Calculated properties

Crystal; Space group; Method; Remark; Direct-transition absorption onset at α = 1 × 10⁴ cm⁻¹ [eV]; Computed blueshift of the absorption onset from the bandgap [eV]; Direct-transition absorption onset at α = 10 × 10⁴ cm⁻¹ [eV]; Direct contribution to the absorption coefficient at 589 nm [per μm]; Ideal solar cell efficiency for a 0.5 μm thick absorber with direct absorption only [%]
trigonal CsLa(SeO4)2; P-3; r²SCAN shifted to the HSE06 gap; -; 6.65; 0.43; 6.86; 0.00; 0.0
monoclinic K5NaH6; C2/m; r²SCAN shifted to the HSE06 gap; -; 4.43; 0.13; 4.59; 0.00; 0.0
monoclinic CaAl2TeO6; C2/c; r²SCAN shifted to the HSE06 gap; -; 4.54; 0.04; 4.62; 0.00; 0.0
Cs2Sr2NpO6; C2/m; r²SCAN shifted to the HSE06 gap; -; 5.32; 1.03; 5.39; 0.00; 0.0
monoclinic SrCa5O6; C2/m; r²SCAN shifted to the HSE06 gap; -; 5.50; 0.31; 5.75; 0.00; 0.0
monoclinic CrV3O9; C2/c; r²SCAN+U shifted to the HSE06 gap; -; 3.32; 0.18; 3.56; 0.00; 2.0
rhombohedral Rb4MgBr6; R-3c; r²SCAN+rVV10 shifted to the HSE06 gap; -; 5.31; 0.03; 6.16; 0.00; 0.0
Cs3In2Cl9; R-3c; r²SCAN+rVV10 shifted to the HSE06 gap; -; 5.10; 0.16; 5.32; 0.00; 0.0
monoclinic CoHfCl6; C2/c; r²SCAN+U+rVV10 shifted to the HSE06 gap; -; 4.41; 0.08; 5.24; 0.00; 0.0
monoclinic CaMo2O7; P2_1; r²SCAN shifted to the HSE06 gap; -; 5.12; 0.02; 5.32; 0.00; 0.0
monoclinic Li2HoBiS4; P2/m; r²SCAN shifted to the HSE06 gap; 4f levels left out; 3.14; 0.48; 3.65; 0.00; 2.9
LiNb(PO4)2; C2/m; r²SCAN shifted to the HSE06 gap; -; 4.66; 0.26; 4.81; 0.00; 0.0
rhombohedral CsCr(NH3)6(ClO4)2Cl2; R-3; r²SCAN+U+rVV10 shifted to the HSE06 gap; -; 6.40; 0.26; 7.86; 0.00; 0.0
Sr2HoSbO6; P21/c; r²SCAN shifted to the HSE06 gap; 4f levels left out; 6.10; 0.39; 6.50; 0.00; 0.0
monoclinic YCrBr6; C2; r²SCAN+U+rVV10 shifted to the HSE06 gap; -; 3.29; 0.27; 3.43; 0.00; 2.2
tetragonal Ba3PbCl8; I4/mmm; r²SCAN+rVV10 shifted to the HSE06 gap; -; 5.76; 0.27; 5.79; 0.00; 0.0